Calculated properties

e + W(C2H4)(CO)5 → C2H4 + W(CO)5+ + 2e (dissociative ionization, gas phase) was studied in ωB97M-V//ωB97X-D3(BJ) (remark: not checked against measurements; far from the other functionals), where its reaction threshold energy from thermochemistry at 0 K equals 9.38 eV.

H atom transfer from adsorbed CH3CH(CH3)OH to the Si-terminated C54-TiSi2(111) surface, leaving CH3CH(CH3)O* was studied in RPBE//rev-vdW-DF2 (remark: not checked against measurements), where its surface reaction energy ΔE, each adsorbate in its own cell equals -0.52 eV.

Within r2SCAN meta-GGA, HfO2 (hafnium dioxide) (space group P21/c) (shear along [001] on (110) with the remaining stresses relaxed, baddeleyite cell with a < b < c and β = 100°) (remark: past the peak, where the crystal may have given way) is found to have a strain along the plane normal under 14% shear of 0.0 %.

Within r2SCAN-D4//ωB97X-D3(BJ), the gas-phase dissociative electron attachment e⁻ + LuI2 → LuI + I⁻ (remark: not checked against measurements) is found to have a reaction threshold energy from thermochemistry at 0 K of 0.47 eV.

orthorhombic silicon monophosphide (space group Cmc21) was studied in RPBE//rev-vdW-DF2 (remark: not checked against measurements), where its heat of formation at 298 K from solid silicon and black phosphorus, with harmonic phonons equals -0.179 eV atom⁻¹.

Within r2SCAN+SOC + Boltzmann transport with a constant relaxation time, Ti3Pt5 (space group Ibam) (r2SCAN structure, axes a < c < b) (remark: the same calculation in r2SCAN missed its lab check on Hall coefficients for a constant mean free path) is found to have an ordinary Hall effect (OHE) coefficient in a weak a-axis magnetic field at 295 K (negative for electrons) of 3.59 ×10⁻¹⁰ m³/C, an ordinary RH (B ∥ b, B → 0, 295 K) of -1.36 ×10⁻¹⁰ m³/C, a low-field ordinary Hall coefficient RH at 295 K for B ∥ c of 6.53 ×10⁻¹⁰ m³/C and a direction-averaged ordinary low-field Hall coefficient RH at 295 K (negative for electrons) of 2.92 ×10⁻¹⁰ m³/C.

Within TASK, interstitial H near the interface of amorphous HfO2 on amorphous Al2O3 (1.9 Å into the amorphous Al2O3 from interface 2, bonded to 1 O at charge +1, bonded to 2 Hf at charge -1) (remark: one site in one model; its depth differs with its charge; the same calculation in HSE06 missed its lab check) is found to have a +1/-1 trap level above the valence band edge of amorphous HfO2 of 2.90 eV.

the aqueous cleavage of the Si-N bond of Si(NH2)3-NH2 (a cluster model of silicon nitride) by acetic acid (3 added explicit waters, c(etchant) = 1 mol/L, along the associative path) was studied in ωB97M-V/C-PCM//B3LYP-D4 (remark: this method missed its lab check; ωB97M-V's Si-N barriers are far below those from measured etch rates), where its overall free-energy barrier ΔG‡ (25 °C, largest climb from the reactants or any earlier minimum) equals 34.5 kJ mol⁻¹ and its log₁₀(k_TST/s⁻¹) per bond (25 °C, [etchant] = 1 M) equals 6.8.

Al interstitial in a-Y2O3 (charge state +3, averaged over cells) was studied in DD-PBE0 on r2SCAN geometries (remark: not checked against measurements; a learned potential made the glass; may be too low, as a lower state was found), where its migration barrier over 10 Å from the lowest-energy site equals 3.81 eV.

The reaction O-[C4H12NSi]* + Mo(NtBu)2(NMe2)2 → O-Mo(NtBu)2(NMe2)* + [C4H12NSi]NMe2 (Mo(NtBu)2(NMe2)2 = bis(tert-butylimido)bis(dimethylamido)molybdenum) at a full inhibitor layer of bis(dimethylamino)dimethylsilane (bound by SiMe2(NMe2)2 + H* → SiC4H12N* + C2H7N; 1.8 per nm²), less one molecule per cell, on a-Al2O3 slab with 7.2 surface OH per nm² (1.11 nm² surface unit cell) was studied in rev-vdW-DF2//r2SCAN+rVV10 (remark: not checked against measurements; one patch of a glass that a learned potential made; other bonds change too; the slab has a lower form), where its reaction energy from the separated reactants to the adsorbed products equals 0.36 eV and its reaction energy from the separated reactants to the separated products equals 0.31 eV.

wurtzite Al0.75Sc0.25N doped with O (6.25% of anion sites), charge-compensated by cation vacancies (2.08% of cation sites) ((0001) film, +2% epitaxial strain, one Al35Sc12N45O3 SQS supercell, single-domain state) was studied in DFT-LDA (remark: the same calculation in r2SCAN+rVV10 missed its lab check), where its d33,f (clamped film, out-of-plane) equals 15.99 pm/V.

gaseous InMe(OAc) (name: (acetato)(methyl)indium) was studied in ωB97X-D3(BJ), where its zero point energy (ZPE) equals 2.353 eV.

Within PBE0-D3(BJ)//ωB97X-D3(BJ), the gas-phase dissociative electron attachment e⁻ + WBr2 → WBr⁻ + Br (remark: not checked against measurements; includes a large, rough spin-orbit shift; a ground state's spin is unsure) is found to have a reaction threshold energy from thermochemistry at 0 K of 2.48 eV.

a 5-layer stack of GaSe in AbbA CaaC AbbA CaaC AbbA stacking (sites lettered from the bottom, anions in capitals) was studied in rev-vdW-DF2 with spin-orbit coupling (remark: not checked against measurements), where its site-averaged electrostatic potential difference φ_2 − φ_1 (layers indexed bottom to top) equals 37.6 mV, its site-averaged electrostatic potential difference φ_3 − φ_2 (layers indexed bottom to top) equals -24.8 mV, its site-averaged electrostatic potential difference φ_4 − φ_3 (layers indexed bottom to top) equals 24.8 mV and its site-averaged electrostatic potential difference φ_5 − φ_4 (layers indexed bottom to top) equals -37.6 mV.

Within ωB97M-V//ωB97X-D3(BJ), the gas-phase ion-pair formation e⁻ + n-C4H10 → nBu⁺ (rearranged) + H⁻ + e⁻ (parent molecule: butane) (remark: not checked against measurements) is found to have a reaction threshold energy from thermochemistry at 0 K of 10.46 eV.

the gas-phase reaction Ni(EtCp)2 + H2O → Ni(EtCp)(OH) + EtCpH was studied in PBE0-D3(BJ) (remark: not checked against measurements; the saddle lies below the separated products; the barrier from the reactants' complex may be much higher), where its one-step barrier height in enthalpy at 298 K with respect to the free reactants equals 84.7 kJ mol⁻¹ and its entropic term ΔS‡ of the one-step barrier at 298 K and 1 bar, measured from separated reactants equals -153 J/(mol K).

the fluorine–iridium neutral-atom pair in isolation (unrestricted formalism, lowest electronic state obtained) was studied in scalar-relativistic r2SCAN, where its expectation value of the S² operator with the atoms 0.5 Å apart equals 2.02, its expectation value of the S² operator with the atoms 0.6 Å apart equals 2.04, its expectation value of the S² operator with the atoms 0.7 Å apart equals 2.03, its expectation value of the S² operator with the atoms 0.8 Å apart equals 2.01, its expectation value of the S² operator with the atoms 0.9 Å apart equals 2.00 and its expectation value of the S² operator with the atoms 1 Å apart equals 2.01.

An O atom (of a hydroxyl; neighbours Ga at 2.00 Å (which has 6 O), Ga at 2.00 Å (5 O), Ga at 2.32 Å (5 O); H at 1.006 Å; 1.01 Å from the defect) at interstitial H (charge +1; as a hydroxyl; nearest metals Ga at 2.4 Å, Ga at 2.5 Å, Ga at 2.6 Å, Ga at 2.6 Å and Ga at 2.7 Å) in amorphous Ga2O3 (1 eV broadening, energy scale calibrated to ZnO's measured peak) was studied in LAK with a full core hole on r2SCAN geometries (remark: such values missed their lab check; a learned potential made the glass), where its leading-edge position of the O K-edge XAS at σ_abs = 0.25 Mb equals 534.00 eV, its intensity-weighted mean energy of the O K-edge absorption (528–548 eV) equals 539.88 eV, its E_peak (O K-edge XAS, peak 1 of 2) equals 535.3 eV and its E_peak (O K-edge XAS, 2nd of 2 peaks) equals 539.0 eV.

the reaction TaF5(CO)(g) + e⁻ → TaF5⁻(g) + CO(g) was studied in PBE0-D3(BJ)//ωB97X-D3(BJ) (remark: not checked against measurements), where its reaction threshold energy from thermochemistry at 0 K equals -0.72 eV.

the reaction N2H4* → NH2NH* + H* on Mo(110) precovered with 1.7 (Cp) per nm² (1.75 nm² cell) was studied in harmonic transition-state theory on rev-vdW-DF2 (remark: this method missed its lab check on clean surfaces' barriers), where its decadic logarithm of the forward rate coefficient in s⁻¹ at 200 °C equals 9.5, its decadic logarithm of the forward rate coefficient in s⁻¹ at 300 °C equals 10.1, its decadic logarithm of the forward rate coefficient in s⁻¹ at 400 °C equals 10.5 and its log10 of the backward rate constant in site⁻¹ s⁻¹ at 300 °C and unit coverages equals -1.9.

gaseous MoOCl(OH)⁻ (doublet, anion of: chloro(hydroxo)oxomolybdenum) was studied in ωB97X-D3(BJ), where its Hirshfeld spin population on the Cl atom equals 0.06 and its unpaired spin population on the hydroxyl ligand from Hirshfeld analysis equals 0.04.

A surface Ti atom (bonded to 5 N, and to N of the adsorbate; 0.1 Å below the adsorbate-free surface's top heavy atom) beside intact adsorbed aniline on bare TiN(100) (coverage 0.86 per nm²) was studied in PBEsol ΔSCF on r2SCAN+rVV10 geometries (remark: its lab check passed, but had no case like this; its calibration, in a metal, may not carry over), where its Ti 2p3/2 binding energy (referenced to the Fermi level, calibrated to one measured line) equals 454.83 eV.

Within optB88-vdW//rev-vdW-DF2, IrCl3* + H* → IrCl2* + HCl* on the Si-terminated IrSi(011) surface (b < a < c) (remark: the same calculation in rev-vdW-DF2 missed its lab check; a bond is so stretched that an adsorbate may be little more than its pieces; a lower path, on which other bonds change too, may exist) is found to have an Ea relative to separately adsorbed reactants of 1.06 eV.

an isolated slab with 2 metal-atom layers built from bulk antipolar Pbca Hf0.5Zr0.5O2 in the (010) orientation (Miller indices referred to a 10.0 × 5.2 × 5.1 Å cell, alternating Hf and Zr planes, clean surface) was studied in r2SCAN+rVV10 (remark: not checked against measurements; the film left that phase as it relaxed, and what it became depends on the search), where its cation Bader charge averaged over cation layer 1 (layer 1 at the face with the higher vacuum level) equals 2.57 e and its cation Bader charge averaged over cation layer 2 (layer 1 at the face with the higher vacuum level) equals 2.57 e.